First-principles data

We ran PET-OMAD-S (machine-learned potential) on a neutral Rh vacancy in Y3Rh2AuIn3 [P31m] (27-atom cell, from the pure elements) and found that its energy of formation is 1.48 eV.
When Va_Hf^{×} (next to 6 Te) in Hf2Se3TaTe3 [P3m1] (36-atom simulation cell, with respect to the elemental phases) is calculated with HSE06+D3(BJ) (remark: doubtful: it includes the strain energy of another functional's geometry), the energy of formation is 5.24 eV.
When a neutral Y vacancy (site 2 of 5) in LaY14Zr [P4/mmm] (32-atom cell, from the pure elements) is calculated with PET-OMat-S (machine-learned potential), the energy of formation is 1.74 eV.
When a neutral Co vacancy (site 2 of 3) in Co6NiSi7 [C2/m] (28-atom cell, from the pure elements) is calculated with r2SCAN meta-GGA (remark: doubtful: it includes the strain energy of another functional's geometry), the energy of formation is 0.72 eV.